Q: What does PBEsol give for Cu6 Se8 Ta1 V1 (space group P-4m2) (+2% biaxial strain in the (001) plane)?
A: The electron band mass is 1.39 mₑ.

Task: estimate the r2SCAN result for anatase TiO2 (space group I41/amd) (+1.2% biaxial strain in the (001) plane).
Answer: electron band mass 0.64 mₑ
In the lab, unstrained TiO2 (anatase, I41/amd) shows an electron mass of 1 m_e (smallest effective mass, slightly oxygen-deficient).

Task: estimate the PBE+D3(BJ) result for GaAlO3 (space group Cm) (+1% biaxial strain in the (001) plane, other dimensions held).
Answer: electron band mass 0.30 mₑ

Q: What does PBE give for Ga1 O3 Sc1 (space group R3c) (-1% uniaxial strain along [0001])?
A: The electron band mass is 0.50 mₑ.

Q: What does PBEsol give for Y2HfZrO7 (space group Cm) (on the lattice of Y2HfGeO7)?
A: The electron band mass is 0.50 mₑ.

Task: estimate the PBE result for Ge2 S2 Sc2 Te3 (space group Cm) (at 3 GPa).
Answer: electron band mass 0.51 mₑ

Q: What does PBEsol give for ordered Sn0.75Ge0.25O2 (space group C2/m) (-2.4% uniaxial strain along [010], other dimensions held)?
A: The electron band mass is 0.21 mₑ.

Task: estimate the PBE result for Cs2Pt3S2Se2 (space group Fmm2) (-1% biaxial strain in the (001) plane) (remark: doubtful).
Answer: electron band mass 1.05 mₑ

Q: What does SCAN give for Ge1 S1 Sn1 Te1 (space group R3m) (+2.25% shear strain between [1-100] and [0001])?
A: The electron band mass is 0.18 mₑ.

Task: estimate the LAK result for Al3PAs2 (space group Imm2) (remark: doubtful).
Answer: electron band mass 0.34 mₑ

Task: estimate the LDA result for Al2 N4 Sc1 Y1 (space group Pmm2) (-1.5% uniaxial strain along [100]).
Answer: electron band mass 0.33 mₑ

Task: estimate the PBE result for Be1 Cd2 Hg1 Te4 (space group Pm) (-1.5% biaxial strain in the (010) plane).
Answer: electron band mass 0.07 mₑ

Task: estimate the PBEsol result for beta-NaS (at 4 GPa).
Answer: electron band mass 0.51 mₑ

Q: What does r2SCAN give for α-MgH2 (at 8 GPa)?
A: The electron band mass is 0.56 mₑ.

Q: What does PBE+D3(BJ) give for HfSnO4 (space group P-3m1)?
A: The electron band mass is 0.44 mₑ.

Task: estimate the PBE result for alpha-quartz SiO2 (at 1.5 GPa).
Answer: electron band mass 0.50 mₑ
In experiments on SiO2 (amorphous), the electron mass is 0.5 m_e (film, tunnelling effective mass, thermally grown thin oxide, Fowler-Nordheim tunnelling).